Task: estimate the HSE06 on r²SCAN+rVV10 geometries result for zinc blende Al₀.₆₇Sc₀.₃₃N doped with 2.08% Gd on the cation sites (stress-free, one quasi-random Al31Sc16GdN48 cell) (remark: this method missed its lab check; 4f levels left out).
Answer: calculated energy gap (counting any defect levels) 3.8 eV

Task: estimate the DFT-LDA result for antipolar orthorhombic (Pbca) HfO2 with Gd on 6.25% of the cation sites, Ce on 3.12% of the cation sites and compensating vacancies on 1.56% of the O sites (stress-free, one quasi-random Hf29Gd2CeO63 cell) (remark: not checked against measurements; 4f levels left out).
Answer: calculated energy gap (counting any defect levels) 2.1 eV